* Na2AlScTeSe3 (C2/m, No. 12): B3PW91 (remark: doubtful: it includes the strain energy of another functional's geometry) E_mix (ref. Na2AlScTe4 and Na2AlScSe4, both P2/m) 24.18 meV per atom